Calculated properties

compound & symmetry & case & method & remark & result \\
\hline
W$_3$GeSi$_5$ & Cm, monoclinic & neutral interstitial C atom (C$_\text{i}$), 27-atom cell, from the pure elements & PBE & - & formation energy 4.0 eV \\
magnesium aluminum antimonide (Mg$_4$AlSb) & R$\bar{3}$m, rhombohedral & Pb on the Mg site (Pb$_\text{Mg}$) (10-fold site), 1 in 16 & PET-OMat-S (machine-learned potential) & - & substitution energy 0.3 eV \\
strontium titanium oxide (SrTiO$_3$) & P4/mbm, tetragonal & F on the O site (F$_\text{O}$) (site 2 of 2), 1 in 18 & vdW-DF-C09 & doubtful & net spin moment of the cell 0.013 μB; largest spin moment on one atom 0.003 μB \\
NiFe intermetallic & Pmma, orthorhombic & (001) slab, 17.2 Å film & PBEsol & - & work function 4.6 eV \\
BaAl$_4$ intermetallic & I4/mmm, tetragonal & Si on the Al site (Si$_\text{Al}$) (4-fold site), 2.08% Si & PBEsol & - & density of states within about 0.4 eV of the Fermi level 0.286 states/eV per atom \\
lead tin oxide (PbSn$_2$O$_3$) & Pmmn, orthorhombic & ultrathin sheet, 2 layers & rev-vdW-DF2 & - & calculated smallest direct gap 2.188 eV \\
RuNi2Al3 & P2/m & - & PET-OMat-S (machine-learned potential) & - & volume 13 Å³ per atom \\
Cu$_3$Rh intermetallic & Pm$\bar{3}$m, cubic & - & PET-MAD-S 1.6 (machine-learned potential) & - & volume 12 Å³ per atom \\